DFT results

intermetallic MgScTa [#107] was studied in PBEsol, where its density of states within about 0.2 eV of the Fermi level equals 0.598 states/eV per atom, its mean Fermi velocity equals 2.732 10⁵ m/s, its shear modulus (Hill average) equals 32.35 GPa, its Young's modulus (Hill average) equals 85.18 GPa, its elastic constant C11 equals 180.5 GPa and its elastic constant C12 equals 18.92 GPa.
intermetallic YbCuIn2 [#63] was studied in PBEsol (remark: doubtful), where its density of states within about 0.2 eV of the Fermi level equals 2.048 states/eV per atom.